Relaxed structures from a DFT study of La on Ga's site in Ga7AlAs8 (F-43m)

They can include metastable forms and reference structures, such as a clean host or a free molecule. Learned potentials proposed many of the starting structures, and made any amorphous part.

A periodic cell (Al4As32Ga27La), relaxed in r2SCAN:
64
Lattice="0 11.3396 0 -11.3396 0 0 0 0 11.3396" pbc="T T T"
La -0.633 10.708 0.628
As -7.056 1.451 1.386
As -9.89 4.284 1.386
As -4.269 4.319 1.407
As -7.021 7.07 1.407
As -1.365 7.162 1.361
As -4.178 9.974 1.361
As -1.582 1.787 1.578
As -9.554 9.759 1.577
Ga -5.665 2.875 2.819
Ga -8.465 5.674 2.819
Ga -2.799 5.736 2.794
Ga -5.605 8.541 2.795
Ga -8.376 0.051 2.892
Ga -2.902 0.163 2.897
Ga -11.289 2.964 2.892
Ga -11.176 8.438 2.896
As -9.899 1.441 4.233
As -4.233 7.106 4.229
As -1.366 9.973 4.173
As -4.33 1.463 4.326
As -7.081 4.258 4.256
As -1.411 4.319 4.266
As -9.877 7.01 4.326
As -7.021 9.929 4.266
Al -11.316 0.024 5.644
Ga -2.799 8.54 5.601
Ga -5.722 0.007 5.719
Ga -8.499 2.841 5.686
Ga -2.824 2.875 5.662
Ga -11.333 5.618 5.719
Al -5.657 5.683 5.651
Ga -8.465 8.516 5.662
As -1.411 7.071 7.017
As -4.269 9.929 7.017
As -7.137 1.405 7.134
As -1.391 1.45 7.051
As -9.934 4.203 7.134
As -4.262 4.258 7.077
As -7.081 7.078 7.076
As -9.89 9.949 7.051
Ga -2.895 0.051 8.373
Ga -11.289 8.444 8.373
Ga -5.689 2.84 8.496
Ga -8.499 5.651 8.496
Ga -2.824 5.674 8.46
Ga -5.666 8.516 8.46
Ga -8.597 0.045 8.592
Ga -11.294 2.743 8.592
As -1.583 9.756 9.549
As -4.236 1.44 9.896
As -7.137 4.203 9.93
As -1.391 4.284 9.885
As -4.33 7.01 9.872
As -9.9 7.104 9.896
As -7.056 9.948 9.885
As -10.119 1.221 10.113
Ga -2.902 8.438 11.172
Al -5.651 0.024 11.311
Ga -8.597 2.743 11.288
Ga -2.895 2.963 11.285
Ga -5.722 5.618 11.329
Al -11.316 5.689 11.311
Ga -8.376 8.444 11.285

A periodic cell (Al4As32Ga27La, charge +2), relaxed in r2SCAN:
64
Lattice="0 11.3396 0 -11.3396 0 0 0 0 11.3396" pbc="T T T"
La -11.326 0.011 0.977
As -7.076 1.424 1.368
As -9.916 4.264 1.368
As -4.268 4.279 1.443
As -7.063 7.074 1.443
As -1.414 7.09 1.382
As -4.25 9.926 1.382
As -1.928 1.925 1.651
As -9.411 9.409 1.653
Ga -5.692 2.823 2.829
Ga -8.517 5.648 2.829
Ga -2.817 5.705 2.835
Ga -5.634 8.523 2.835
Ga -2.986 0.03 2.886
Ga -0.036 3.011 2.869
Ga -11.309 8.352 2.887
Ga -8.327 11.304 2.871
As -9.976 1.363 4.126
As -7.095 4.245 4.229
As -4.255 7.085 4.242
As -1.382 9.957 4.162
As -4.326 1.439 4.334
As -1.445 4.329 4.339
As -9.9 7.012 4.335
As -7.01 9.894 4.34
Ga -8.529 2.811 5.599
Ga -2.824 8.516 5.607
Al -0.001 -0.001 5.652
Ga -2.84 2.837 5.697
Al -5.678 5.662 5.651
Ga -8.503 8.5 5.698
Ga -0.007 5.672 5.773
Ga -5.667 11.334 5.774
As -7.151 1.416 7.076
As -1.403 1.409 7.074
As -9.924 4.188 7.076
As -4.265 4.266 7.077
As -7.074 7.075 7.078
As -1.418 7.157 7.086
As -9.93 9.937 7.074
As -4.183 9.923 7.087
Ga -5.717 2.846 8.447
Ga -8.494 5.622 8.447
Ga -8.563 0.027 8.521
Ga -11.314 2.776 8.521
Ga -2.846 5.717 8.45
Ga -5.623 8.494 8.45
Ga -0.025 8.574 8.521
Ga -2.766 11.316 8.522
As -4.3 1.398 9.832
As -1.39 4.308 9.834
As -9.943 7.04 9.831
As -7.031 9.951 9.833
As -7.092 4.249 9.913
As -4.248 7.092 9.916
As -10.012 1.328 10.002
As -1.335 10.005 10.008
Ga -2.972 2.977 11.077
Ga -8.364 8.37 11.074
Al -5.661 0.002 11.317
Ga -8.534 2.806 11.261
Ga -5.67 5.671 11.29
Al 0.001 5.679 11.317
Ga -2.808 8.532 11.27

A periodic cell (Al4As32Ga27La, charge +1, atomic moments summing to 0.6 μB), relaxed in r2SCAN with forces of up to 0.10 eV/Å left:
64
Lattice="0 11.3396 0 -11.3396 0 0 0 0 11.3396" pbc="T T T"
Ga -5.736 5.604 0.005
La -0.653 10.704 0.457
As -7.056 1.447 1.393
As -9.892 4.285 1.393
As -4.265 4.312 1.421
As -7.028 7.075 1.421
As -1.373 7.153 1.37
As -4.188 9.966 1.37
As -1.543 1.754 1.602
As -9.597 9.807 1.586
Ga -5.667 2.876 2.826
Ga -8.464 5.674 2.827
Ga -2.805 5.736 2.811
Ga -5.604 8.534 2.813
Ga -8.378 0.069 2.906
Ga -2.881 0.139 2.899
Ga -11.265 2.964 2.909
Ga -11.198 8.465 2.894
As -4.237 7.102 4.243
As -1.368 9.973 4.185
As -9.89 1.448 4.255
As -4.325 1.451 4.312
As -7.082 4.259 4.262
As -1.421 4.313 4.268
As -9.891 7.019 4.31
As -7.027 9.92 4.266
Al -11.314 0.026 5.647
Ga -2.796 8.543 5.603
Ga -5.721 0.014 5.717
Ga -8.491 2.848 5.7
Ga -2.831 2.866 5.66
Ga -11.324 5.621 5.716
Al -5.659 5.68 5.663
Ga -8.473 8.509 5.66
As -1.385 1.455 7.049
As -1.422 7.068 7.022
As -4.273 9.918 7.022
As -9.884 9.955 7.048
As -7.127 1.41 7.137
As -9.93 4.214 7.136
As -4.261 4.251 7.079
As -7.089 7.078 7.079
Ga -2.898 0.093 8.375
Ga -11.241 8.439 8.374
Ga -5.686 2.844 8.507
Ga -8.495 5.653 8.506
Ga -2.826 5.662 8.468
Ga -5.679 8.515 8.467
Ga -8.582 0.048 8.588
Ga -11.292 2.759 8.587
As -1.733 9.601 9.448
As -4.229 1.45 9.92
As -7.147 4.192 9.94
As -1.387 4.283 9.893
As -4.359 6.982 9.864
As -9.887 7.108 9.92
As -7.058 9.952 9.893
As -10.118 1.223 10.094
Ga -2.959 8.379 11.227
Al -5.65 0.023 11.317
Ga -8.603 2.736 11.307
Ga -2.861 2.959 11.317
Al -11.317 5.691 11.317
Ga -8.383 8.479 11.319

A periodic cell (Al4As32Ga27La), relaxed in r2SCAN:
64
Lattice="0 11.3396 0 -11.3396 0 0 0 0 11.3396" pbc="T T T"
Ga -8.589 2.89 0.075
Al -11.306 5.583 0.085
As -1.581 1.252 1.039
As -7.059 1.448 1.378
As -4.224 4.285 1.384
As -7.126 7.047 1.424
As -1.387 7.125 1.383
As -4.32 9.853 1.374
As -9.89 9.951 1.383
As -10.099 4.082 1.587
Ga -2.893 11.286 2.675
Ga -5.651 2.87 2.794
Ga -8.588 5.593 2.779
Ga -2.891 5.808 2.786
Ga -11.306 8.54 2.805
Ga -5.709 8.457 2.829
Ga -8.38 11.294 2.789
La -0.568 2.258 3.41
As -4.182 1.476 4.191
As -7.058 4.288 4.217
As -9.885 7.125 4.223
As -7.016 9.91 4.239
As -1.364 10.002 4.202
As -4.274 7.147 4.252
As -1.578 4.628 4.416
As -9.567 1.2 4.468
Ga -5.604 0.041 5.627
Ga -2.799 8.568 5.627
Ga -8.379 2.88 5.711
Ga -2.894 2.992 5.719
Al -5.665 5.697 5.659
Ga -11.289 5.807 5.725
Ga -8.456 8.514 5.658
Al -11.196 11.247 5.759
As -1.364 1.465 7.003
As -7.016 1.43 7.097
As -9.889 4.286 7.056
As -7.074 7.09 7.09
As -1.406 7.158 7.103
As -4.228 9.948 7.06
As -4.319 4.293 7.154
As -9.87 9.834 7.175
Ga -2.798 0.041 8.44
Ga -8.456 0.011 8.494
Ga -11.306 2.862 8.464
Ga -8.495 5.681 8.523
Ga -2.82 5.709 8.491
Ga -5.652 8.519 8.488
Ga -5.71 2.84 8.551
Ga -11.32 8.446 8.562
As -1.406 9.905 9.85
As -9.886 1.446 9.883
As -4.273 1.417 9.86
As -1.386 4.285 9.881
As -4.253 7.093 9.915
As -7.075 9.916 9.917
As -7.126 4.245 9.961
As -9.934 7.028 9.98
Ga -2.892 2.884 11.2
Ga -11.29 11.283 11.201
Al -5.665 0.008 11.31
Ga -5.689 5.679 11.329
Ga -8.496 8.485 11.327
Ga -2.82 8.517 11.299

A periodic cell (Al4As32Ga27La, charge +2), relaxed in r2SCAN:
64
Lattice="0 11.3396 0 -11.3396 0 0 0 0 11.3396" pbc="T T T"
Al -11.278 5.644 0.024
Ga -5.598 5.644 0.025
Ga -2.83 8.486 0.009
Al -5.705 11.33 0.003
Ga -8.535 2.868 0.06
As -1.633 0.912 0.923
As -7.085 1.433 1.421
As -7.072 7.022 1.418
As -1.375 7.097 1.411
As -4.333 9.85 1.393
As -9.823 9.876 1.429
As -10.013 4.179 1.493
As -4.125 4.201 1.472
Ga -5.667 2.842 2.828
Ga -8.529 5.611 2.799
Ga -11.319 8.519 2.824
Ga -5.763 8.505 2.84
Ga -2.889 11.195 2.798
Ga -8.52 0.069 2.864
La -0.949 2.832 2.853
Ga -2.866 5.842 2.882
As -10.002 1.474 4.196
As -4.173 1.46 4.211
As -7.085 4.247 4.238
As -9.835 7.148 4.219
As -1.387 9.927 4.244
As -7.079 9.99 4.249
As -4.344 7.156 4.285
As -1.647 4.763 4.77
Ga -8.516 2.8 5.603
Ga -2.835 8.532 5.646
Al -11.285 0.016 5.653
Ga -5.604 0.013 5.656
Al -5.706 5.668 5.679
Ga -8.451 8.557 5.677
Ga -2.894 2.872 5.819
Ga -11.069 5.812 5.804
As -7.078 1.416 7.023
As -1.388 1.425 7.081
As -9.819 4.236 7.134
As -7.082 7.102 7.098
As -1.439 7.109 7.098
As -9.917 9.927 7.08
As -4.235 9.924 7.085
As -4.337 4.276 7.163
Ga -2.834 0.022 8.478
Ga -11.319 2.844 8.489
Ga -5.761 2.826 8.509
Ga -2.83 5.658 8.524
Ga -11.28 8.502 8.501
Ga -5.655 8.504 8.504
Ga -8.452 11.329 8.454
Ga -8.442 5.685 8.563
As -9.839 1.446 9.862
As -4.337 1.385 9.86
As -1.376 4.256 9.912
As -9.92 7.077 9.928
As -4.233 7.082 9.926
As -7.081 9.911 9.907
As -1.438 9.899 9.886
As -7.073 4.246 9.991
Ga -2.859 2.788 11.18
Ga -11.082 11.197 11.189
Ga -8.445 8.447 11.322

A periodic cell (Al4As32Ga27La, charge +1, atomic moments summing to 0.6 μB), relaxed in r2SCAN:
64
Lattice="0 11.3396 0 -11.3396 0 0 0 0 11.3396" pbc="T T T"
Ga -8.572 2.894 0.057
Al -11.309 5.584 0.092
As -1.716 1.2 0.982
As -7.058 1.457 1.379
As -4.247 4.311 1.399
As -7.143 7.051 1.426
As -1.39 7.118 1.394
As -4.33 9.834 1.376
As -9.907 9.97 1.403
As -10.086 4.07 1.575
Ga -2.942 11.269 2.716
Ga -5.651 2.868 2.798
Ga -8.595 5.595 2.787
Ga -2.871 5.792 2.811
Ga -5.716 8.443 2.835
Ga -11.314 8.534 2.813
Ga -8.379 11.319 2.795
La -0.449 2.13 3.301
As -4.195 1.471 4.201
As -7.049 4.299 4.215
As -9.896 7.118 4.227
As -1.371 10.005 4.204
As -1.499 4.522 4.334
As -4.262 7.14 4.263
As -7.02 9.905 4.253
As -9.499 1.147 4.601
Ga -5.609 0.041 5.637
Ga -2.814 8.575 5.642
Ga -8.376 2.953 5.741
Ga -2.851 2.974 5.682
Al -5.655 5.697 5.669
Ga -11.317 5.79 5.705
Ga -8.46 8.502 5.661
Al -11.237 11.228 5.806
As -1.369 1.464 7.017
As -7.027 1.421 7.1
As -9.905 4.312 7.079
As -4.291 4.274 7.124
As -7.073 7.087 7.095
As -1.421 7.151 7.093
As -4.239 9.947 7.073
As -9.871 9.814 7.184
Ga -2.806 0.044 8.444
Ga -8.47 0.004 8.501
Ga -11.31 2.863 8.47
Ga -5.696 2.857 8.534
Ga -8.498 5.7 8.538
Ga -2.83 5.708 8.483
Ga -5.662 8.519 8.497
Ga -11.331 8.435 8.568
As -4.278 1.413 9.864
As -9.887 1.452 9.883
As -7.116 4.251 9.948
As -1.386 4.295 9.875
As -4.257 7.09 9.913
As -7.081 9.921 9.923
As -1.421 9.904 9.857
As -9.938 7.036 9.996
Ga -2.926 2.955 11.193
Ga -11.293 11.308 11.206
Al -5.67 0.004 11.32
Ga -5.702 5.694 11.33
Ga -8.504 8.501 11.336
Ga -2.822 8.505 11.305

A periodic cell (Al4As32Ga27La, charge +1, atomic moments summing to 0.6 μB), relaxed in r2SCAN:
64
Lattice="0 11.3396 0 -11.3396 0 0 0 0 11.3396" pbc="T T T"
La -0.721 10.933 0.509
As -7.058 1.446 1.37
As -9.871 4.294 1.37
As -4.274 4.323 1.405
As -7.027 7.084 1.405
As -1.362 7.15 1.352
As -4.179 9.966 1.356
As -9.661 9.83 1.468
As -1.71 1.898 1.77
Ga -8.388 0.014 2.838
Ga -5.677 2.874 2.806
Ga -8.463 5.687 2.818
Ga -2.788 5.731 2.782
Ga -11.199 8.484 2.832
Ga -5.597 8.52 2.797
Ga -11.198 2.965 2.907
Ga -2.945 0.094 2.957
As -9.859 1.418 4.234
As -7.078 4.266 4.245
As -4.221 7.095 4.223
As -7.025 9.918 4.238
As -1.366 9.967 4.18
As -4.356 1.467 4.334
As -1.413 4.309 4.254
As -9.892 7.05 4.275
Al -11.308 0.024 5.636
Al -5.646 5.677 5.643
Ga -8.459 8.509 5.636
Ga -2.794 8.528 5.599
Ga -8.47 2.839 5.68
Ga -2.825 2.862 5.661
Ga -11.308 5.639 5.679
Ga -5.733 11.336 5.717
As -1.375 1.451 7.039
As -1.409 7.064 7.01
As -9.877 9.945 7.033
As -4.262 9.918 7.013
As -7.125 1.402 7.138
As -9.914 4.223 7.095
As -4.252 4.257 7.073
As -7.07 7.081 7.054
Ga -2.852 0.033 8.366
Ga -11.217 8.407 8.357
Ga -11.276 2.774 8.547
Ga -5.665 2.832 8.492
Ga -8.466 5.642 8.471
Ga -2.826 5.675 8.46
Ga -5.668 8.517 8.45
Ga -8.589 0.035 8.58
As -1.587 9.652 9.513
As -4.204 1.417 9.895
As -7.116 4.199 9.913
As -1.377 4.287 9.869
As -4.332 7.02 9.867
As -9.862 7.075 9.889
As -7.054 9.949 9.88
As -10.109 1.256 10.073
Ga -2.892 8.411 11.203
Al -5.646 0.022 11.305
Ga -8.578 2.753 11.272
Ga -2.876 2.971 11.261
Ga -5.727 5.627 11.316
Al -11.308 5.69 11.298
Ga -8.387 8.461 11.283

A periodic cell (Al8As64Ga55La), relaxed in r2SCAN:
128
Lattice="-11.3396 0 11.3396 0 11.3396 11.3396 -11.3396 11.3396 0" pbc="T T T"
As -4.302 4.301 1.431
As -7.038 7.038 1.43
As -1.616 1.783 1.617
As -9.563 9.731 1.608
Ga -2.914 0.141 2.915
Ga -11.196 8.429 2.911
As -12.707 9.973 4.187
As -9.898 12.781 4.238
As -4.341 1.454 4.341
As -7.099 4.241 4.28
As -1.431 4.302 4.302
As -9.888 7.001 4.339
As -4.258 7.083 4.259
As -7.04 9.91 4.302
Ga -14.14 8.537 5.62
Al -5.673 5.667 5.673
Ga -8.491 8.504 5.696
Al -11.311 11.368 5.654
Ga -14.175 14.189 5.696
As -1.429 7.038 7.038
As -4.303 9.91 7.04
As -4.279 4.241 7.1
As -12.743 7.114 7.066
As -7.099 7.06 7.099
As -15.565 9.933 7.067
As -9.917 9.94 7.081
As -12.739 12.763 7.08
As -7.074 12.776 7.074
As -9.903 15.607 7.075
As -7.152 1.393 7.152
As -9.944 4.188 7.153
Ga -8.521 5.645 8.522
Ga -14.16 5.692 8.482
Ga -16.986 8.516 8.484
Ga -11.325 8.515 8.501
Ga -5.696 8.504 8.491
Ga -14.164 11.354 8.501
Ga -8.492 11.358 8.492
Ga -17.035 14.157 8.521
Ga -11.321 14.188 8.492
Ga -14.176 16.984 8.49
Ga -8.606 0.017 8.606
Ga -11.326 2.735 8.603
As -1.61 9.728 9.561
As -7.153 4.187 9.945
As -12.751 4.276 9.905
As -4.34 7 9.888
As -15.583 7.093 9.911
As -9.927 7.089 9.927
As -18.403 9.929 9.904
As -12.75 9.93 9.916
As -7.081 9.94 9.917
As -15.59 12.754 9.926
As -9.913 12.767 9.914
As -4.237 12.781 9.898
As -12.741 15.599 9.916
As -7.075 15.607 9.903
As -9.899 18.444 9.9
As -10.114 1.231 10.113
Ga -2.911 8.427 11.197
Ga -8.604 2.734 11.325
Ga -14.253 2.959 11.31
Ga -17.001 5.678 11.328
Al -11.345 5.675 11.346
Ga -19.719 8.428 11.311
Ga -14.169 8.509 11.334
Ga -8.501 8.515 11.326
Al -17.001 11.333 11.345
Ga -11.331 11.348 11.331
Al -5.653 11.368 11.311
Ga -14.163 14.178 11.326
Ga -8.491 14.188 11.322
Ga -17.07 16.948 11.343
Al -11.311 17.024 11.311
La -11.955 22.068 11.954
As -7.065 7.114 12.744
As -9.916 9.93 12.75
As -4.186 9.973 12.708
As -12.749 12.763 12.75
As -7.08 12.762 12.739
As -15.564 15.613 12.746
As -9.916 15.599 12.741
As -12.704 18.492 12.704
As -9.904 4.276 12.751
As -12.755 7.096 12.755
As -15.581 9.923 12.757
As -18.401 12.774 12.751
Ga -5.618 8.537 14.141
Ga -14.139 17.061 14.14
Ga -14.175 5.685 14.175
Ga -8.482 5.692 14.161
Ga -16.995 8.505 14.175
Ga -11.334 8.509 14.17
Ga -14.169 11.345 14.17
Ga -8.5 11.354 14.165
Ga -16.986 14.197 14.162
Ga -11.325 14.178 14.164
Ga -5.696 14.189 14.176
Ga -8.489 16.984 14.176
Ga -11.309 2.959 14.253
Ga -19.72 11.368 14.251
As -9.911 7.094 15.584
As -12.756 9.923 15.582
As -7.066 9.934 15.565
As -15.584 12.77 15.585
As -9.926 12.754 15.591
As -18.405 15.615 15.578
As -12.745 15.613 15.564
As -15.566 18.451 15.567
Ga -11.327 5.678 17.001
Ga -14.174 8.505 16.996
Ga -8.483 8.516 16.986
Al -11.345 11.333 17.002
Ga -17.002 11.353 17.001
Ga -19.822 14.197 16.997
Ga -14.161 14.197 16.987
Ga -8.521 14.157 17.035
Al -16.987 17.03 16.988
Ga -11.342 16.948 17.07
Ga -17.069 22.676 17.07
As -9.903 9.929 18.403
As -12.751 12.773 18.401
As -15.577 15.615 18.405
As -18.403 18.441 18.403
Ga -11.31 8.428 19.72
Ga -14.251 11.368 19.721
Ga -16.996 14.197 19.823
Ga -19.823 17.025 19.823

A periodic cell (Al4As32Ga27La), relaxed in r2SCAN with forces of up to 0.13 eV/Å left:
64
Lattice="0 11.3396 0 -11.3396 0 0 0 0 11.3396" pbc="T T T"
Al -5.685 0.024 0.009
Ga -2.723 2.736 0.021
Ga -8.439 2.96 0.015
Al -0.021 5.688 0.005
Ga -2.954 8.439 0.012
Ga -8.39 8.421 0.135
As -1.196 1.233 1.188
As -7.094 1.45 1.42
As -4.186 4.198 1.389
As -9.929 4.286 1.422
As -6.987 6.992 1.443
As -1.433 7.108 1.418
As -4.261 9.947 1.417
As -9.711 9.72 1.759
Ga -2.722 0.062 2.705
Ga -0.024 2.737 2.709
Ga -5.637 2.837 2.821
Ga -2.829 5.654 2.816
Ga -5.651 8.515 2.837
Ga -8.437 0.05 2.926
Ga -8.511 5.676 2.853
Ga -0.025 8.441 2.935
As -4.192 1.405 4.18
As -1.395 4.2 4.17
As -7.068 4.262 4.236
As -4.252 7.077 4.237
As -1.429 9.95 4.246
As -9.938 1.441 4.26
As -9.919 7.067 4.307
As -7.054 9.931 4.283
Ga -5.606 0.003 5.597
Ga -2.83 2.842 5.619
Ga -8.508 2.874 5.645
Ga -11.335 5.6 5.596
Ga -2.848 8.514 5.632
Al -0.021 0.025 5.671
Al -5.682 5.689 5.667
Ga -8.527 8.555 5.704
As -6.992 1.476 6.982
As -1.459 6.99 6.975
As -4.293 9.929 7.04
As -1.434 1.45 7.079
As -9.91 4.31 7.054
As -4.251 4.261 7.053
As -7.102 7.122 7.087
As -9.962 9.98 7.145
Ga -2.945 0.053 8.424
Ga -8.421 0.199 8.408
Ga -0.032 2.96 8.427
Ga -0.153 8.418 8.38
Ga -5.657 2.875 8.498
Ga -8.528 5.738 8.514
Ga -2.872 5.674 8.501
Ga -5.717 8.552 8.511
As -1.778 9.721 9.697
As -9.766 1.767 9.752
As -4.273 1.443 9.93
As -7.066 4.312 9.897
As -1.44 4.283 9.918
As -4.324 7.065 9.906
As -7.155 9.982 9.946
As -9.969 7.164 9.956
La -10.68 10.632 10.66
Ga -5.607 5.598 11.324

A periodic cell (Al8As64Ga55La), relaxed in r2SCAN with forces of up to 0.17 eV/Å left:
128
Lattice="-11.3396 0 11.3396 0 11.3396 11.3396 -11.3396 11.3396 0" pbc="T T T"
As -4.309 4.303 1.425
As -7.047 7.041 1.428
As -1.628 1.789 1.628
As -9.567 9.727 1.617
Ga -5.694 2.853 2.84
Ga -2.839 5.674 2.839
Ga -5.666 8.505 2.838
Ga -2.908 0.128 2.911
Ga -11.198 8.429 2.915
As -12.707 9.967 4.19
As -9.901 12.777 4.244
As -4.335 1.448 4.336
As -7.099 4.241 4.285
As -1.425 4.3 4.307
As -9.886 7.001 4.341
As -4.256 7.085 4.257
As -7.041 9.916 4.304
Ga -14.143 8.538 5.628
Ga -5.729 0.001 5.729
Ga -8.521 2.821 5.704
Ga -11.341 5.614 5.732
Al -5.676 5.674 5.677
Ga -8.488 8.509 5.693
Ga -2.838 8.505 5.667
Al -11.319 11.37 5.66
Ga -14.179 14.191 5.696
As -1.426 7.04 7.046
As -4.307 9.918 7.038
As -4.285 4.241 7.099
As -12.748 7.11 7.073
As -7.104 7.065 7.105
As -15.57 9.935 7.069
As -9.921 9.937 7.079
As -12.75 12.764 7.086
As -7.074 12.774 7.075
As -9.91 15.607 7.074
As -7.15 1.392 7.152
As -9.95 4.191 7.152
Ga -8.521 5.64 8.523
Ga -14.163 5.688 8.491
Ga -16.989 8.52 8.49
Ga -11.328 8.516 8.504
Ga -5.691 8.51 8.489
Ga -14.168 11.35 8.507
Ga -8.492 11.352 8.493
Ga -17.04 14.159 8.523
Ga -11.328 14.19 8.496
Ga -14.178 16.983 8.489
Ga -8.6 0.01 8.601
Ga -11.32 2.738 8.608
As -1.628 9.714 9.561
As -12.748 4.273 9.915
As -4.343 6.997 9.886
As -15.585 7.095 9.916
As -9.92 7.092 9.924
As -18.405 9.93 9.911
As -12.752 9.928 9.924
As -7.079 9.936 9.922
As -15.589 12.76 9.925
As -9.912 12.768 9.913
As -4.244 12.777 9.903
As -12.744 15.602 9.923
As -7.074 15.606 9.909
As -9.902 18.436 9.904
As -7.151 4.187 9.95
As -10.097 1.223 10.103
Ga -2.919 8.422 11.202
Ga -8.605 2.738 11.324
Ga -14.258 2.958 11.312
Ga -5.733 5.612 11.342
Ga -17.006 5.683 11.329
Al -11.345 5.685 11.346
Ga -19.729 8.431 11.313
Ga -14.174 8.512 11.345
Ga -8.502 8.516 11.333
Al -17.008 11.346 11.345
Ga -11.332 11.351 11.334
Al -5.661 11.37 11.319
Ga -14.165 14.18 11.333
Ga -8.495 14.19 11.33
Al -11.321 17.032 11.32
La -11.935 22.098 11.923
As -9.912 4.275 12.748
As -4.189 9.969 12.706
As -15.571 15.614 12.748
As -9.923 15.604 12.744
As -12.717 18.5 12.719
As -12.762 7.092 12.764
As -7.069 7.111 12.75
As -15.598 9.927 12.756
As -9.922 9.928 12.755
As -18.411 12.776 12.758
As -12.753 12.76 12.756
As -7.085 12.764 12.752
Ga -5.623 8.538 14.145
Ga -14.144 17.055 14.148
Ga -8.488 5.689 14.165
Ga -11.343 8.512 14.176
Ga -14.172 11.337 14.173
Ga -8.505 11.351 14.171
Ga -16.988 14.194 14.166
Ga -11.328 14.18 14.168
Ga -8.489 16.984 14.178
Ga -11.31 2.957 14.257
Ga -19.727 11.366 14.254
As -9.914 7.094 15.586
As -12.756 9.925 15.598
As -7.067 9.934 15.57
As -15.586 12.764 15.587
As -9.922 12.76 15.593
As -18.403 15.616 15.584
As -12.746 15.612 15.572
As -15.565 18.455 15.569
Ga -11.331 5.682 17.003
Ga -8.489 8.519 16.991
Al -11.345 11.345 17.008
Ga -17.005 11.351 17.002
Ga -19.825 14.197 17
Ga -14.164 14.192 16.992
Al -16.991 17.039 16.991
As -9.911 9.931 18.405
As -12.755 12.774 18.415
As -15.581 15.616 18.404
As -18.41 18.444 18.411
Ga -11.31 8.43 19.73
Ga -14.255 11.367 19.726
Ga -16.998 14.198 19.825
Ga -19.827 17.02 19.827

A periodic cell (Al8As64Ga55La, charge +1, atomic moments summing to 0.6 μB), relaxed in r2SCAN:
128
Lattice="-11.3396 0 11.3396 0 11.3396 11.3396 -11.3396 11.3396 0" pbc="T T T"
As -4.315 4.313 1.433
As -7.064 7.057 1.436
As -9.673 9.794 1.508
As -1.759 1.906 1.797
Ga -11.224 8.459 2.864
Ga -2.954 0.079 2.974
As -12.71 9.963 4.203
As -7.11 4.25 4.283
As -1.433 4.307 4.316
As -9.906 7.038 4.308
As -4.26 7.089 4.258
As -7.063 9.911 4.283
As -9.888 12.765 4.263
As -4.364 1.463 4.359
Ga -14.154 8.531 5.637
Al -5.679 5.673 5.677
Ga -8.503 8.509 5.688
Al -11.328 11.372 5.673
Ga -14.183 14.191 5.709
As -4.306 9.912 7.035
As -9.955 4.219 7.128
As -4.291 4.244 7.105
As -1.434 7.042 7.051
As -12.751 7.114 7.075
As -7.11 7.07 7.098
As -15.578 9.936 7.071
As -9.923 9.941 7.083
As -12.756 12.765 7.093
As -7.071 12.771 7.081
As -9.91 15.598 7.078
As -7.164 1.401 7.16
Ga -8.524 5.645 8.518
Ga -14.174 5.696 8.489
Ga -16.999 8.521 8.488
Ga -11.331 8.517 8.505
Ga -5.699 8.508 8.488
Ga -14.174 11.347 8.51
Ga -8.495 11.354 8.498
Ga -17.043 14.158 8.528
Ga -11.332 14.187 8.5
Ga -14.182 16.98 8.497
Ga -8.608 0.012 8.606
Ga -11.318 2.766 8.577
As -1.611 9.656 9.557
As -7.153 4.199 9.947
As -12.748 4.283 9.907
As -4.347 7.003 9.887
As -15.594 7.102 9.915
As -9.921 7.093 9.923
As -18.413 9.934 9.912
As -12.755 9.927 9.923
As -7.08 9.937 9.923
As -15.591 12.761 9.924
As -9.917 12.766 9.916
As -4.237 12.763 9.903
As -12.75 15.596 9.922
As -7.069 15.595 9.91
As -9.888 18.409 9.906
As -10.112 1.266 10.091
Ga -2.905 8.396 11.227
Ga -8.597 2.749 11.322
Ga -5.735 5.614 11.347
Al -11.346 5.69 11.346
Ga -19.745 8.44 11.304
Ga -14.178 8.513 11.341
Ga -8.506 8.517 11.333
Al -17.011 11.349 11.341
Ga -11.339 11.349 11.335
Al -5.667 11.368 11.324
Ga -14.171 14.177 11.335
Ga -8.499 14.187 11.328
Al -11.327 17.02 11.318
La -12.04 22.308 11.862
As -4.189 9.965 12.706
As -15.58 15.608 12.747
As -9.925 15.599 12.741
As -12.725 18.475 12.725
As -9.908 4.283 12.751
As -12.761 7.096 12.759
As -7.074 7.114 12.752
As -15.596 9.933 12.75
As -9.925 9.929 12.753
As -18.421 12.773 12.753
As -12.757 12.76 12.756
As -7.089 12.763 12.751
Ga -14.174 5.688 14.178
Ga -8.485 5.695 14.176
Ga -17 8.511 14.17
Ga -11.344 8.514 14.175
Ga -14.174 11.338 14.171
Ga -8.51 11.348 14.17
Ga -19.758 11.351 14.215
Ga -16.997 14.188 14.163
Ga -11.332 14.178 14.166
Ga -5.711 14.195 14.179
Ga -14.153 17.038 14.151
Ga -8.506 16.99 14.177
Ga -16.967 19.866 14.156
Ga -22.59 14.305 14.287
As -9.918 7.101 15.589
As -12.754 9.931 15.595
As -7.071 9.933 15.569
As -15.589 12.765 15.582
As -9.923 12.761 15.59
As -18.402 15.616 15.582
As -12.75 15.606 15.573
As -15.563 18.447 15.571
Ga -14.17 8.508 16.997
Ga -8.484 8.515 16.992
Al -11.343 11.346 17.005
Ga -17.015 11.358 16.989
Ga -19.812 14.203 17.006
Ga -14.167 14.188 16.989
Ga -8.528 14.164 17.039
Ga -22.656 17.025 17.012
Al -16.991 17.037 16.992
Ga -11.351 16.978 17.046
Ga -5.751 11.334 17.085
As -9.907 9.933 18.404
As -12.753 12.775 18.414
As -15.576 15.617 18.401
As -18.409 18.44 18.41
Ga -14.231 11.356 19.729
Ga -22.599 19.739 19.722
Ga -16.988 14.201 19.819
Ga -19.814 17.006 19.82
Ga -14.259 14.307 22.622
Ga -17.021 17.036 22.659
